CoPdPt$_{2}$ (space group R3m); DFT-r2SCAN; density: 16.12 g/cm³; energy above competing phases: 87 meV/atom; cohesive energy: 5.09 eV/atom; states at Fermi level: 0.86 per eV per atom
Sr$_{16}$Ta$_{7}$MoO$_{24}$N$_{7}$F (space group Pm); DFT-r2SCAN; density: 6.54 g/cm³; energy above competing phases: 67 meV/atom; cohesive energy: 6.20 eV/atom
Ba$_{2}$Cu$_{5}$Si$_{2}$ (space group C2/m); DFT-r2SCAN; density: 5.40 g/cm³; energy above competing phases: 153 meV/atom; cohesive energy: 3.76 eV/atom; states at Fermi level: 0.48 per eV per atom
Na$_{2}$NiAl$_{10}$O$_{17}$ (space group R3m); DFT-r2SCAN; density: 3.50 g/cm³; cohesive energy: 6.05 eV/atom